Simulation summary

zinc blende MgTe
functional: SOGGA11
static dielectric constant: 7
measured: MgTe (β, wurtzite, P63mc): static permittivity = 6.1

PbMg4SeTe4 (space group I4/mmm), at 6 GPa
functional: r²SCAN
remark: doubtful
static dielectric constant: 23

Rb2LiTcO4 (space group I-4)
functional: PBEsol
remark: doubtful
static dielectric constant: 10

Na2In2OSe3 (space group #5)
functional: r2SCAN+D4
static dielectric constant: 9

AgMgAsS4 (space group #82)
functional: r²SCAN
static dielectric constant: 8

γ-TeO2 (space group #19), uniaxial [100] strain of -3.6%, laterally clamped
functional: PBEsol
static dielectric constant: 20
measured: unstrained TeO2 (P41212): static permittivity = 23.44 (single crystal)

CaTiF6 (space group Fm-3m)
functional: PBEsol
static dielectric constant: 6

RbLiBr2 (space group #71), 1.5 GPa
functional: r²SCAN
static dielectric constant: 6